Computed values

LAK run on InAlNSb (space group P3m1) finished: electronic DOS in a window of about ±0.2 eV centered on the Fermi energy = 0.256 states/eV per atom